Computed values

When the polar Pca2₁ phase of ZrO2 with 12.5 cat.% Ti ((001)-oriented film at -2% epitaxial strain, biaxial, one Zr28Ti4O64 special quasirandom structure, uniform switching in which polar layers become spacers and vice versa) is calculated with HSE06 on r²SCAN+rVV10 geometries (remark: not checked against measurements), the ferroelectric switching barrier is 42.6 meV per formula unit.
When the reaction CH2C(O)CCHCHC* + O* → CHC(O)CCHCHC* + OH* on the Pt(111) surface is calculated with harmonic transition-state theory on RPBE//rev-vdW-DF2, the log10 of the site-normalized forward rate constant in s⁻¹ at unit coverages, 200 °C is 2.6, the log10 of the site-normalized forward rate constant in s⁻¹ at unit coverages, 300 °C is 4.4, the log10 of the site-normalized forward rate constant in s⁻¹ at unit coverages, 400 °C is 5.7 and the 300 °C reverse rate constant per site at unit coverages, log10(k/s⁻¹) is 2.4.
We ran HSE06 hybrid DFT on a substitutional germanium impurity at the aluminum site complexed with a nitrogen vacancy in wurtzite aluminum nitride [P6_3mc] (charge +1, spin 1/2, about Cs symmetry, nucleus: N with 4 Al at 1.86 to 1.92 Å, 4.36 Å from the atom with the most spin, mean of 2 alike) and found that its N_p↑ − N_p↓ in the atom's PAW sphere is 0.015 electrons.
We ran rev-vdW-DF2 on the reaction AlH(CH3)2I* + Cu* → AlH(CH3)I* + Cu(CH3)* on Al/Cu-terminated η2-CuAl(001) (axes b < c < a) (remark: this method missed its lab check) and found that its activation energy relative to the separately adsorbed reactants is 0.64 eV.
We ran HSE06-D3//r²SCAN+rVV10 on SiH2(NEt2)2 adsorbed on bare GaN(10-10) (coverage 0.55 × 10¹⁴ cm⁻², molecular state) (remark: not checked against measurements; partly dissociated, with a bond stretched by over 18%) and found that its E_ads (negative for stable adsorption) is -4.07 eV.
We ran r²SCAN on r²SCAN+rVV10 geometries on a free-standing (011) film of 6 cation layers cut from polar orthorhombic (Pca21) Hf0.5Zr0.5O2 (polar axis c, Hf and Zr in alternate planes, 1×2 cell, with 1 × (O²⁻ added on the positive face and O²⁻ taken off on the negative face) per 75 Å² cell) (remark: not checked against measurements; the bare film is only metastable) and found that its energy change ΔE on adding charges to the faces of the bare film, per pair (negative if exothermic) is -2.166 eV.
When Ru36W24N40 (amorphous) (simulated melt quench, clamped nuclei) is calculated with r²SCAN + Kubo-Greenwood on PBEsol geometries (remark: this method missed its lab check on glasses; a learned potential made the glass), the residual electrical resistivity is 232 μΩ cm.
When Ir(C2H4)(acac) + CH3OH → IrH(C2H4)(CH3O)(acac) (gas phase, oxidative addition) (acac: acetylacetonate) is calculated with transition-state theory with Eckart tunneling on PBE0-D3(BJ)//ωB97X-D3(BJ) (remark: the same calculation in ωB97M-V missed its lab check on rates; overstated, as the saddle lies below the reactants; may be far slower at low pressure), the decadic logarithm of the reaction rate constant in cm³ per molecule per second at 100 °C in the high-pressure limit is -9.4, the decadic logarithm of the reaction rate constant in cm³ per molecule per second at 200 °C in the high-pressure limit is -9.6, the decadic logarithm of the reaction rate constant in cm³ per molecule per second at 300 °C in the high-pressure limit is -10.3 and the decadic logarithm of the reaction rate constant in cm³ per molecule per second at 400 °C in the high-pressure limit is -10.9.
We ran LDA on r²SCAN+rVV10 geometries on a slab model of the tetragonal ZrO2 (101) surface (P42/nmc, free-standing, 6 cation layers) (indexed on a 3.6 × 3.6 × 5.2 Å cell, with 2 H2O taken up on each face, doped with 1 Si for Zr per 45 Å² cell, dopants in the middle layers) (remark: not checked against measurements) and found that its Si solution energy E_sol (α-cristobalite as source, monoclinic ZrO2 as by-product) is 0.789 eV per Si.
When a substitutional lanthanum impurity at the hafnium site complexed with a lithium interstitial in monoclinic hafnium oxide [P2_1/c] (lowest-energy configuration for each charge state) is calculated with HSE06 hybrid DFT (remark: not checked against measurements), the relaxation volume at charge +1, Fermi level at the top of the valence band is 20.0 Å³ and the V_rel (q = +1, E_F = CBM) is 20.1 Å³.
We ran LDA on PBEsol geometries on antisite disorder in CoSi2 (cobalt disilicide) [Fm-3m] (S = 0.89, where S = 1 is full order and S = 0 a random alloy, magnetic moments started ferromagnetic) and found that its mean absolute local magnetic moment is 0.01 μ_B and its maximum absolute atomic magnetic moment is 0.62 μ_B.
When interstitial O near the a-HfO2/a-InGaZn4O7 interface (a-HfO2 at 1.6 Å from interface 2, charge state +2: 1 O, charge state -2: 1 Hf + 1 In + 2 Zn) is calculated with HISS (remark: one site in one model; the defect moves or rebonds away from this site; its depth differs with its charge; the same calculation in HSE06 missed its lab check), the ε(+1/-1) − E_VBM, a-InGaZn4O7 is 2.37 eV and the ε(-1/-2) − E_VBM, a-InGaZn4O7 is 2.43 eV.
When the conversion of HCl + Sn(OH)3(OSnF2(OH)) to SnF2Cl(OH) + Sn(OH)4 in water (1 M undissociated species in pure water, implicit solvent only) is calculated with LC-ωPBE-D3(BJ)/SMD//B3LYP-D4 (remark: checked against only a few measurements), the reaction Gibbs energy Δ_rG at 25 °C is -56.6 kJ mol⁻¹.
When an O atom (bonded to 3 Ga; 2.62 Å from the defect) at an O vacancy holding one H (charge -1; as H on metal; the missing O was bonded to 2 Ga and 1 Zn; nearest metals Ga at 1.6 Å, Zn at 1.8 Å, Ga at 3.1 Å, Zn at 3.4 Å and Ga at 3.5 Å) in amorphous gallium zinc oxide with an atomic Ga:Zn ratio of 2:1 is calculated with r2SCAN meta-GGA (remark: such values missed their lab check; a learned potential made the glass; metals trap two of the electrons), the ¹⁷O quadrupolar coupling constant C_Q is 4.57 MHz and the η_Q is 0.63.
We ran r2SCAN meta-GGA on F migration by the interstitial mechanism in Re [P63/mmc] (at the highest saddle for diffusion in three dimensions, F next to 4 Re) and found that its nearest F–Re separation is 2.00 Å, its separation of the fluorine atom from the closest ideal F-neighboring rhenium lattice site is 1.53 Å and its F jump distance is 1.62 Å.
We ran optB86b-vdW on r²SCAN geometries on vacancy-assisted yttrium migration in WC (tungsten carbide) [P-6m2] (substitutional on the W site, paired with V_W) (remark: not checked against measurements; activation energies built on it missed their lab check) and found that its migration barrier within the (001) plane is 4.29 eV, its E_m (3D), upper bound is 4.41 eV and its E_saddle,max (solute hops) − E_min (solute–vacancy pair) is 1.36 eV.
When InAs (F-43m) with P replacing 3.12% of the As atoms (5.6×10²⁰ cm⁻³) (neutral dopants in a periodic supercell, lattice constants fixed at the undoped r2SCAN+rVV10 values, without SOC) is calculated with r2SCAN meta-GGA (remark: not checked against measurements), the number of free carriers per dopant atom in the host bands is 0.00.
When INT2 of the aqueous H2O2 oxidation of the Ge-Si bond in the Ge(SiH3)(OH)F-SiH3 cluster model of SiGe (3 further explicit waters, etchant at 1 mol/L, multistep oxidation; at this point: with the bond broken and nothing in its place) is calculated with ωB97M-V/SMD//B3LYP-D4, the net atomic charge of the germanium centre from intrinsic atomic orbitals is 0.49 e and the leaving-silicon IAO charge is 1.01 e.
When a single W adatom on Mo(110) with Pd in a quarter of its top layer is calculated with transition-state theory on r²SCAN+rVV10 (remark: not checked against measurements; the added element's arrangement is assumed), the Γ_hop per path in the easiest direction at 25 °C is 2.8e-10 s⁻¹, the Γ_hop per path in the easiest direction at 100 °C is 6.8e-06 s⁻¹, the Γ_hop per path in the easiest direction at 250 °C is 0.67 s⁻¹ and the Γ_hop per path in the easiest direction at 400 °C is 390 s⁻¹.
We ran HSE06 on r²SCAN geometries on an O atom (bonded to 3 In; 3.23 Å from the defect) at interstitial H (charge +1; as a hydroxyl; nearest metals In at 2.5 Å, In at 2.6 Å, In at 2.8 Å, Ga at 2.8 Å and In at 3.1 Å) in amorphous indium gallium oxide with an atomic In:Ga ratio of 2:1 (remark: such values missed their lab check; a learned potential made the glass) and found that its ¹⁷O quadrupolar coupling constant C_Q is 5.77 MHz.
When the reaction SiCl3CH3* → SiCl2CH3* + Cl* on Si/Ti-terminated C54-TiSi2(131) (axes a < b < c) is calculated with RPBE//rev-vdW-DF2, the forward barrier E_a,fwd, referenced to the adsorbed reactant is 0.41 eV and the transition-state level on the energy profile, with the gas-phase reactant as zero is 0.45 eV.
We ran CCSD(T) with measured sublimation enthalpies on the reaction Rh(MeCp)(chd)(g) + 3 N2H4(g) → Rh(s) + C6H6(g) + 6 HCN(g) + 15/2 H2(g) (chd: 1,3-cyclohexadiene) and found that its ΔH_r at 298 K is 3.94 eV.
We ran r²SCAN on HSE06 geometries on a substitutional vanadium impurity at the silicon site complexed with a hydrogen interstitial in 4H-silicon carbide [P6_3mc] (4H polytype, charge 0, spin 1, on the quasi-cubic site of Si, about Cs symmetry, nucleus: Si with 4 C at 1.84 to 1.89 Å, 3.12 Å from the atom with the most spin, mean of 2 alike) (remark: the isotropic part lacks core polarization) and found that its isotropic hyperfine interaction with the ²⁹Si nucleus is -7.58 MHz and its b(²⁹Si) (A∥ = a + 2b) is -0.63 MHz.
When a free-standing 0.57 nm thick (001) film of TaP [I41md] (4 atomic layers, unlike faces with the top one Ta-terminated, with 9 N atoms/nm² adsorbed in an ordered layer on the top face, 300 K, current along the less conductive in-plane <100> axis, by projection on atomic spheres) is calculated with r2SCAN meta-GGA, the ballistic conductance fraction on the N adatoms is 15.7 %, the ballistic conductance projected onto layer 1 from the top (Ta), normalised to the total is 23.7 %, the ballistic conductance projected onto layer 2 from the top (P), normalised to the total is 9.8 %, the ballistic conductance projected onto layer 3 from the top (Ta), normalised to the total is 32.5 % and the ballistic conductance projected onto layer 4 from the top (P), normalised to the total is 18.3 %.